## Ag₂SbAsSe₂ (space group Pmn2₁)
r²SCAN results
mixing energy relative to AgSbSe and AgAsSe in the Pnma structure: -5.506 meV per atom